First-principles data

## gas-phase dissociative ionization e⁻ + Sc(allyl)3 → Sc(allyl)2⁺ + allyl + 2 e⁻
B2GP-PLYP-D3(BJ)//ωB97X-D3(BJ) results
remark: not checked against measurements
thermochemical reaction threshold ΔE(0 K): 8.33 eV